DFT results

CB4Cl6O (R3m), at 1 GPa; HSE06+D3; computed bandgap 5.34 eV
Lu2CuN3 (#71), same cell size and shape as La2CuN3; HSE06 hybrid DFT; DOS near EF (about ±0.2 eV) 0.347 states/eV per atom
MnCo2Pt5Ni2 (#10); r2SCAN meta-GGA; mean atomic volume 13.5 Å³/atom
ScMnPt2 (#123), -3.6% equibiaxial strain in (001); WC; DOS near EF (about ±0.2 eV) 0.514 states/eV per atom; mean carrier speed at the Fermi energy 4.120 10⁵ m/s; spin polarisation of the electronic states near the Fermi level -58.29 %; highest spin magnetic moment among all atomic sites 3.337 μ_B; magnetocrystalline anisotropy energy density (positive for an easy axis) 5.561 MJ/m³; orbital moment m_orb of the most strongly magnetic element 0.054 μ_B
InSb3S2Se2Te2 (Cm); r2SCAN+D3(BJ); ρ_calc 5.676 g cm⁻³; mean NN distance 2.722 Å; lattice parameter a 19.64 Å; b-axis length 4.032 Å; cell length c 7.102 Å; lattice parameter β (conventional cell) 95.10 °
SrLiAs (P63/mmc); optPBE-vdW; second-order elastic constant C33 63.70 GPa; second-order elastic constant C44 34.66 GPa; polycrystalline Poisson's ratio ν (Hill average) 0.173; longitudinal sound velocity vl (polycrystalline) 4.705 km s⁻¹; S-wave velocity of the polycrystalline material 2.958 km s⁻¹; θD^el 335.7 K
PbHg2ZnTe4 (#115); r2SCAN meta-GGA; computed min. direct gap 0.867 eV
SbGa2NAs2 (#44); PBEsol+D3(BJ); computed bandgap 0.00 eV
Cr2OSBr2 (#59), external pressure of 0.5 GPa; HSE06 hybrid DFT; computed bandgap 2.18 eV
Mg2Cu4SiGeS6Se2 (#8), external pressure of 5 GPa; SevenNet-0 (machine-learned potential); mean atomic volume 18.9 Å³/atom
K4Ta3NbO12 (Im-3m); HSE06 hybrid DFT; lattice parameter a 7.972 Å; ρ_calc 6.451 g cm⁻³; mean NN distance 2.157 Å
C4H6N2O4 (#2), external pressure of 3 GPa; r2SCAN+D3(BJ) (remark: doubtful); orientationally averaged effective hole mass (harmonic average) 2.992 mₑ
TiPt2Al (#123), same cell size and shape as TiCu2Al; EAM (force field) (remark: doubtful: it relaxed to a cell whose proportions differ from the given one's by over 8%); second-order elastic constant C44 93.20 GPa; polycrystalline Poisson's ratio ν (Hill average) 0.393; longitudinal sound velocity vl (polycrystalline) 4.767 km s⁻¹; S-wave velocity of the polycrystalline material 2.000 km s⁻¹; θD^el 275.1 K
wadsleyite (magnesium orthosilicate) (#74), external pressure of 5 GPa; r2SCAN meta-GGA; computed min. direct gap 5.764 eV; vs expt.: Mg2SiO4 (forsterite, Pnma) at ambient pressure: band gap 7.8 eV
Ti2I5Br (#8); rVV10; mean atomic volume 34.1 Å³/atom
Cd2HgZnS4 (#8); SevenNet-0 (machine-learned potential); S-wave velocity of the polycrystalline material 1.819 km s⁻¹; θD^el 208.8 K
Zr6FeNi (#139); r2SCAN meta-GGA; lattice parameter a 4.577 Å; cell length c 15.01 Å; ρ_calc 6.991 g cm⁻³; mean NN distance 2.870 Å
Ba2Nb5O9 (#123), +0.75% equibiaxial strain in (100); HSE06 hybrid DFT; computed bandgap 0.00 eV
Hf3In (P63/mmc); DFT (PBEsol); reflectivity R(λ = 589 nm) 48.71 %; real refractive index (589 nm) 2.869; real refractive index (193 nm) 1.632; imaginary part of the refractive index at 193 nm 1.975; wavenumber of the lowest-lying optical phonon at the Brillouin zone centre (negative if imaginary) 74.03 cm-1
VIrSi (P-62m); DFT (PBEsol); ρ_calc 11.01 g cm⁻³; mean NN distance 2.427 Å; lattice parameter a 6.181 Å; cell length c 3.711 Å; avg. NN distance at the V site (15 neighbors) 2.873 Å
TaSiC2 (#156), +1.6% equibiaxial strain in (0001); MS2; DOS near EF (about ±0.4 eV) 0.313 states/eV per atom
Pb2SnZnTe4 (P4/mmm), at 4 GPa; TPSS; DOS near EF (about ±0.2 eV) 0.208 states/eV per atom
NiSiP2 (#46); r2SCAN meta-GGA; mean atomic volume 16.7 Å³/atom
NbV5 (P-3m1); MACE-MPA-0 (machine-learned potential); bulk modulus 173 GPa